Calculated properties

Compound	Space group	Case	Theory	Remark	Result
amorphous SiO2 with an amorphous HfO2 overlayer	-	O atom (bonded to 2 Si at 1.59 to 1.64 Å with an angle of 124°; 2.7 Å from the defect's centre; 2.2 Å into the amorphous SiO2 from the interface) at an O vacancy with added 2 F (charge 0; 0.5 Å into the amorphous HfO2 from the interface) in a stack	r2SCAN ΔSCF on HSE06 geometries	atoms' shifts narrowly missed their lab check; one small model of the interface; includes a wider rearrangement of the stack	core-level O 1s binding-energy shift (relative to the same atom without the defect) 0.62 eV
diamond-cubic Ge	Fd-3m	Ce on Ge's site	r2SCAN with HSE06 band edges	an unsure finite-size correction; not converged with the cell's size; this method missed its lab check on levels	zero phonon line (electron capture at charge +1) 0.55 eV; relaxation energy (electron capture at charge +1) 0.11 eV; mean phonon energy (electron capture at charge +1) 17 meV; lower bound on the Huang Rhys factor (electron capture at charge +1) 6.4; classical barrier to nonradiative capture (electron capture at charge +1) 0.47 eV; emission width at 300 K (electron capture at charge +1) 0.18 eV
regular near-interface Hf-O bond for (100)-oriented orthorhombic Hf0.5Zr0.5O2 on amorphous Al2O3	-	0.0 Å into the amorphous Al2O3 from interface 1, total charge 0, reaction: among the atoms of Hf-O + H2O, a step that breaks Al-O, Al-O, Al-O and O-H and forms Zr-O, Hf-O, Al-O, Al-O, Al-O and O-H	r2SCAN+rVV10	one path at one site in one model; not checked against measurements	energy of the initial state relative to the neutral site alone and H2O in the gas -0.53 eV; energy of the final state relative to the neutral site alone and H2O in the gas -0.44 eV
reaction TiCpCl3(g) + 7 SiH2I2(g) → TiSi2(s) + 7/2 SiI4(g) + 3/2 SiCl2(g) + 5/2 C2H2(g) + 7 H2(g)	-	-	optB88-vdW//rev-vdW-DF2	this method missed its lab check, putting depositions too far uphill	electronic reaction energy 8.09 eV; reaction free energy with each gas at 1 bar (200 °C) 4.04 eV; reaction free energy with each gas at 1 bar (300 °C) 3.31 eV; reaction free energy with each gas at 1 bar (400 °C) 2.56 eV